[a fit to the RPA's screening (on r2SCAN's bands)] Mg9Se8Br2 (R-3m): range-separation parameter μ = 1.22 Å⁻¹
[a fit to the RPA's screening (on r2SCAN's bands)] ordered Rb0.5Na0.5PO3 (P1, #1): range-separation parameter μ = 1.38 Å⁻¹
[a fit to the RPA's screening (on r2SCAN's bands)] Ga2SnBr4 (C2/m): range-separation parameter μ = 1.15 Å⁻¹
[a fit to the RPA's screening (on r2SCAN's bands)] NaO3V (Pc, #7): range-separation parameter μ = 1.33 Å⁻¹